Formula & Case & Theory & Remark & Result \\
\hline
amorphous In-Zn-O with In:Zn = 5:1 & In atom (bonded to 5 O; 3.81 Å from the defect) at an O vacancy (charge +2; the missing O was bonded to 3 In and 1 Zn; nearest metals In at 2.2 Å, In at 2.3 Å, Zn at 2.7 Å, In at 2.7 Å and In at 3.4 Å) & LAK on r²SCAN geometries & such values missed their lab check, which had only other elements; a learned potential made the glass; the sign means little, as η is near 1 & indium-115 quadrupolar coupling C_Q 172 MHz \\
amorphous In-Ga oxide (In:Ga = 2:1) & In atom (bonded to 6 O; 3.62 Å from the defect) at an O vacancy holding two H (charge 0; as two H on metals; the missing O was bonded to 1 In and 2 Ga; nearest metals Ga at 2.0 Å, Ga at 2.1 Å, In at 2.4 Å, In at 2.9 Å and Ga at 3.6 Å) & r²SCAN & such values missed their lab check, which had only other elements; a learned potential made the glass; the sign means little, as η is near 1 & indium-115 quadrupolar coupling C_Q -233 MHz; EFG asymmetry parameter η 0.94 \\
a-InGaZnO (In:Ga:Zn = 3:2:1) & In atom (neighbours O at 2.04, 2.13, 2.22, 2.43 and 2.60 Å; H at 1.79 Å; nearest metal Ga at 3.14 Å; 1.79 Å from the defect) at interstitial H (charge -1; as H on metal; nearest metals In at 1.8 Å, Ga at 1.9 Å, Ga at 2.3 Å, In at 2.6 Å and Ga at 3.7 Å) & r²SCAN & such values missed their lab check, which had only other elements; a learned potential made the glass; usually not the lowest form at this charge; includes a lasting rearrangement of the glass & indium-115 quadrupolar coupling C_Q -365 MHz; EFG asymmetry parameter η 0.51 \\
amorphous In2O3 (a-In2O3) & In atom (bonded to 6 O; 3.80 Å from the defect) at an O vacancy (charge 0; the missing O was bonded to 4 In; nearest metals In at 1.7 Å, In at 2.2 Å, In at 2.3 Å, In at 2.6 Å and In at 3.8 Å) & LAK on r²SCAN geometries & such values missed their lab check, which had only other elements; a learned potential made the glass; it may ionize in a larger cell; includes a lasting rearrangement of the glass & indium-115 quadrupolar coupling C_Q 157 MHz \\